Crystal	Space group	Case	Theory	Remark	Result
cubic MnFeNiGa (110)	F4̄3m, #216	film 4.0 angstroms in thickness	PBEsol+SOC	-	density of states within about 0.2 eV of the Fermi energy 1.265 states/eV per atom; largest single-site spin moment (m_max) 3.631 Bohr magnetons; max. abs. orbital moment on a single atom 0.075 Bohr magnetons
orthorhombic VFePt₂ (100)	Pmmn, #59	film 8.6 angstroms in thickness	r2SCAN meta-GGA	doubtful	density of states within about 0.2 eV of the Fermi energy 0.616 states/eV per atom; spin polarization near the Fermi level -40.52 %; largest single-site spin moment (m_max) 3.289 Bohr magnetons
HfZrS2Te2	C2/m	sheet, 1 layer	r²SCAN+D3(BJ)	-	density of states within about 0.2 eV of the Fermi energy 0.107 states/eV per atom
tetragonal Y₄IrAg₃ (110)	P4/mmm, #123	film 9.9 angstroms in thickness	vdW-DF-C09	-	density of states within about 0.2 eV of the Fermi energy 0.777 states/eV per atom
tetragonal Ti₂NbRh₃	P4/mmm, #123	-	r2SCAN meta-GGA	-	density of states within about 0.2 eV of the Fermi energy 0.902 states/eV per atom
orthorhombic MoNi₅ (100)	Cmmm, #65	film 3.6 angstroms in thickness	r2SCAN meta-GGA	-	density of states within about 0.2 eV of the Fermi energy 1.448 states/eV per atom
Sr2MgZn	P4/mmm	(110) surface, 13.7 Å film	DFT (PBEsol)	-	density of states within about 0.2 eV of the Fermi energy 0.830 states/eV per atom
hexagonal Ba₄PdCuZn₂	P6̄m2, #187	-	r2SCAN meta-GGA	-	density of states within about 0.2 eV of the Fermi energy 0.841 states/eV per atom
orthorhombic Ti₃MoRh (001)	Cmcm, #63	film 6.6 angstroms in thickness	r²SCAN+SOC	-	density of states within about 0.2 eV of the Fermi energy 0.841 states/eV per atom
hexagonal Mg₃Y₃Zn₂Al (101̄0)	P6̄2m, #189	film 19.7 angstroms in thickness	HSE06 hybrid DFT	-	density of states within about 0.2 eV of the Fermi energy 0.572 states/eV per atom
tetragonal VPdAu	I4mm, #107	-	MVS	-	density of states within about 0.2 eV of the Fermi energy 0.995 states/eV per atom; Fermi-surface average of vF 3.378 10⁵ m/s
rhombohedral SrNiCu₂	R3̄m, #166	-	TM	-	density of states within about 0.2 eV of the Fermi energy 0.500 states/eV per atom; Fermi-surface average of vF 4.896 10⁵ m/s
rhombohedral MgCo₄Ga₃ (112̄0)	R3̄m, #166	film 10.1 angstroms in thickness	r2SCAN meta-GGA	-	density of states within about 0.2 eV of the Fermi energy 0.635 states/eV per atom
CoPt2Pd	P4/mmm	-	HSE06 hybrid DFT	-	density of states within about 0.2 eV of the Fermi energy 0.364 states/eV per atom; spin polarization near the Fermi level -13.93 %; largest single-site spin moment (m_max) 2.424 Bohr magnetons
monoclinic Pt₅Cu (110)	C2/m, #12	film 5.3 angstroms in thickness	DFT (PBEsol)	-	density of states within about 0.2 eV of the Fermi energy 1.544 states/eV per atom
tetragonal Mg₆AuGa (100)	I4/mmm, #139	film 9.8 angstroms in thickness	r²SCAN+D3(BJ)	-	density of states within about 0.2 eV of the Fermi energy 0.339 states/eV per atom
tetragonal Hf₃Ge₂ (101)	P4/mbm, #127	film 8.1 angstroms in thickness	r2SCAN meta-GGA	-	density of states within about 0.2 eV of the Fermi energy 0.709 states/eV per atom
Mg2LaPt	Cmcm	(010) surface, 5.2 Å film	DFT (PBEsol)	doubtful	density of states within about 0.2 eV of the Fermi energy 0.787 states/eV per atom
tetragonal BaAg₄As₂ (001)	P4₂/mnm, #136	film 8.6 angstroms in thickness	DFT (PBEsol)	-	density of states within about 0.2 eV of the Fermi energy 0.291 states/eV per atom
Hf3Zr2C5	I4/mmm	(110) surface, 6.9 Å film	DFT (PBEsol)	-	density of states within about 0.2 eV of the Fermi energy 0.189 states/eV per atom
tetragonal Ti₂MoGa₂	P4/mbm, #127	-	vdW-DF-cx	-	density of states within about 0.2 eV of the Fermi energy 0.662 states/eV per atom
orthorhombic Sr₂CaAu (010)	Pnma, #62	film 20.6 angstroms in thickness	HSE06 hybrid DFT	-	density of states within about 0.2 eV of the Fermi energy 0.746 states/eV per atom
rhombohedral Hf₂VS₆	R3̄, #148	two-dimensional structure, 1 monolayer	r²SCAN+D3(BJ)	-	density of states within about 0.2 eV of the Fermi energy 0.333 states/eV per atom; spin polarization near the Fermi level 97.14 %; largest single-site spin moment (m_max) 1.181 Bohr magnetons
Sr2Ni3	Immm	(100) surface, 6.3 Å film	HISS	-	density of states within about 0.2 eV of the Fermi energy 0.521 states/eV per atom